Formula, Case, Functional, Remark, Result
"Pt_Mo in MoSi2(110) (tetragonal, Mo/Si termination, site depth 4.6 Å)", -, BEEF-vdW on rescaled rev-vdW-DF2 geometries, the same calculation in rev-vdW-DF2 missed its lab check on pure metals, substitutional energy of Pt at the Mo site (μ_Pt and μ_Mo from the pure solids) 1.99 eV
single Pt-for-Ni substitution 0.3 Å under the mixed Ni–Si termination of NiSi(111), axes chosen so that b < a < c, rev-vdW-DF2, this method missed its lab check on pure metals, "Pt_Ni defect formation energy (μ_Pt from solid Pt, μ_Ni from ferromagnetic bulk Ni) -0.64 eV; segregation energy E_seg with respect to the same type of site at a depth of 4.0 Å (negative if this site is favoured) -0.48 eV"
one Mo-for-Al substitution 5.4 Å deep in Al3Ti(110) with Al termination, -, r2SCAN+rVV10 on rescaled rev-vdW-DF2 geometries, the same calculation in rev-vdW-DF2 missed its lab check on pure metals, substitutional energy of Mo at the Al site (μ_Mo and μ_Al from the pure solids) 1.34 eV
Al/Sc-terminated Al3Sc(111) with one Sc atom 4.9 Å below the surface replaced by Ir, -, rev-vdW-DF2, this method missed its lab check on pure metals, substitutional energy of Ir at the Sc site (μ_Ir and μ_Sc from the pure solids) 1.39 eV
Br in place of one Ni atom in the top plane of the ferromagnetic Ni(111) surface, relaxed Br position: off-site, r2SCAN+rVV10 on rescaled rev-vdW-DF2 geometries, the same calculation in rev-vdW-DF2 missed its lab check on pure metals, "formation energy of substitutional Br on the Ni site, with μ_Br from gas-phase HBr − ½ H2 and μ_Ni from ferromagnetic bulk Ni -0.74 eV; segregation energy E_seg with respect to the same type of site at a depth of 4.0 Å (negative if this site is favoured) -3.86 eV"
single F_Mo defect on a site 2.3 Å under the stepped (321) surface of Mo, relaxed F position: off-site, BEEF-vdW on rescaled rev-vdW-DF2 geometries, the same calculation in rev-vdW-DF2 missed its lab check on pure metals, formation energy of substitutional F on the Mo site relative to HF(g) − 1/2 H2(g) and Mo(s) 3.56 eV; segregation energy E_seg with respect to the same type of site at a depth of 4.0 Å (negative if this site is favoured) -0.26 eV
"S_Ir in IrSi(011) (Si-terminated, site depth 0.8 Å)", "unit cell with b < a < c, S leaves the site during geometry optimization", rev-vdW-DF2, this method missed its lab check on pure metals, S_Ir defect formation energy with chemical potentials from gas-phase H2S minus H2 for S and the elemental solid for Ir 0.20 eV
Ti in place of one Cu atom 4.1 Å below the Cu(111) surface, -, r2SCAN+rVV10 on rescaled rev-vdW-DF2 geometries, the same calculation in rev-vdW-DF2 missed its lab check on pure metals, substitutional energy of Ti at the Cu site (μ_Ti and μ_Cu from the pure solids) 0.26 eV
Pt in place of one Ti atom 4.2 Å below the Al-terminated γ-TiAl(110) surface, indices of the four-atom cell, r2SCAN+rVV10 on rescaled rev-vdW-DF2 geometries, the same calculation in rev-vdW-DF2 missed its lab check on pure metals; the slab may have a lower magnetic state, substitutional energy of Pt at the Ti site (μ_Pt and μ_Ti from the pure solids) -0.86 eV
"Cu_Zr in ZrSi2(021) (Si-terminated, site depth 4.6 Å)", "axes c < a < b, Cu relaxes off the site", BEEF-vdW on rescaled rev-vdW-DF2 geometries, the same calculation in rev-vdW-DF2 missed its lab check on pure metals, substitutional energy of Cu at the Zr site (μ_Cu and μ_Zr from the pure solids) 3.92 eV
substitutional Ru on the Ta site in amorphous Ta39Al14N47, "mean across local environments, one per site", RPBE on r2SCAN geometries, not checked against measurements; a learned potential made the glass, energy of substitution with Ru and Ta chemical potentials taken from the bulk elements 1.76 eV
Al/Rh-terminated RhAl(110) with one Rh atom 0.2 Å below the surface replaced by Ga, -, r2SCAN+rVV10 on rescaled rev-vdW-DF2 geometries, the same calculation in rev-vdW-DF2 missed its lab check on pure metals, substitution energy E_sub with GaH3 gas minus 3/2 H2 as the Ga reservoir and solid Rh as the Rh reservoir -0.49 eV; segregation energy E_seg with respect to the same type of site at a depth of 4.3 Å (negative if this site is favoured) -2.12 eV
indium replacing one host atom in the outermost plane of the palladium (111) surface, -, rev-vdW-DF2, this method missed its lab check on pure metals, substitution energy E_sub with InH3 gas minus 3/2 H2 as the In reservoir and solid Pd as the Pd reservoir -4.41 eV; segregation energy E_seg with respect to the same type of site at a depth of 4.5 Å (negative if this site is favoured) -0.38 eV
one Cl-for-Al substitution 5.3 Å deep in Al3Ta(110) with Al termination, -, RPBE on rescaled rev-vdW-DF2 geometries, the same calculation in rev-vdW-DF2 missed its lab check on pure metals, formation energy of substitutional Cl on the Al site relative to HCl(g) − 1/2 H2(g) and Al(s) 4.22 eV
single I_Ru defect on a site 3.9 Å under the stepped (10-15) surface of Ru, -, BEEF-vdW on rescaled rev-vdW-DF2 geometries, the same calculation in rev-vdW-DF2 missed its lab check on pure metals, formation energy of substitutional I on the Ru site relative to HI(g) − 1/2 H2(g) and Ru(s) 3.60 eV
Al/Ir-terminated IrAl(110) with one Ir atom 2.3 Å below the surface replaced by O, relaxed O position: off-site, r2SCAN+rVV10 on rescaled rev-vdW-DF2 geometries, "the same calculation in rev-vdW-DF2 missed its lab check on pure metals; metastable, as the impurity lies over 1 eV lower away from the site", O_Ir defect formation energy with chemical potentials from gas-phase H2O minus H2 for O and the elemental solid for Ir 2.23 eV; segregation energy E_seg with respect to the same type of site at a depth of 4.4 Å (negative if this site is favoured) -0.34 eV
Ir in place of one Si atom 1.5 Å below the Si-terminated CoSi2(111) surface, -, BEEF-vdW on rescaled rev-vdW-DF2 geometries, the same calculation in rev-vdW-DF2 missed its lab check on pure metals; the thin clean slab is slightly more stable with its upper planes slid, substitutional energy of Ir at the Si site (μ_Ir and μ_Si from the pure solids) 0.63 eV; segregation energy E_seg with respect to the same type of site at a depth of 6.1 Å (negative if this site is favoured) 0.27 eV
S_Ta in Ta(110) (site depth 4.6 Å), -, rev-vdW-DF2, this method missed its lab check on pure metals, S_Ta defect formation energy with chemical potentials from gas-phase H2S minus H2 for S and the elemental solid for Ta 0.00 eV
one O atom filling a single W vacancy 1.2 Å beneath the Si-terminated (112) facet of tetragonal-phase WSi2, relaxed O position: off-site, r2SCAN+rVV10 on rescaled rev-vdW-DF2 geometries, "the same calculation in rev-vdW-DF2 missed its lab check on pure metals; metastable, as the impurity lies lower away from the site", O_W defect formation energy with chemical potentials from gas-phase H2O minus H2 for O and the elemental solid for W 1.80 eV; segregation energy E_seg with respect to the same type of site at a depth of 5.1 Å (negative if this site is favoured) -1.59 eV
substitutional Ir on the Ru site in amorphous Ru50Zr50, "mean across local environments, one per site", RPBE on r2SCAN geometries, not checked against measurements; a learned potential made the glass, energy of substitution with Ir and Ru chemical potentials taken from the bulk elements -0.88 eV
Be on Ti's site in amorphous Ti42C17N41, mean over sites, r²SCAN, not checked against measurements; a learned potential made the glass, energy of substitution with Be and Ti chemical potentials taken from the bulk elements 2.07 eV
Sn_Nb in Nb(110) (site depth 4.6 Å), -, r2SCAN+rVV10 on rescaled rev-vdW-DF2 geometries, the same calculation in rev-vdW-DF2 missed its lab check on pure metals, Sn-for-Nb substitution energy vs. α-Sn(s) and Nb(s) -0.95 eV
substitutional Ti on the Ta site in amorphous Ta50Si20N30, "mean across local environments, one per site", RPBE on r2SCAN geometries, not checked against measurements; a learned potential made the glass, energy of substitution with Ti and Ta chemical potentials taken from the bulk elements -0.73 eV
"Ge_Ta in TaSi2(10-12) (Si-terminated, site depth 1.2 Å)", relaxed Ge position: off-site, r2SCAN+rVV10 on rescaled rev-vdW-DF2 geometries, the same calculation in rev-vdW-DF2 missed its lab check on pure metals, substitutional energy of Ge at the Ta site (μ_Ge and μ_Ta from the pure solids) 2.31 eV; segregation energy E_seg with respect to the same type of site at a depth of 4.2 Å (negative if this site is favoured) -2.49 eV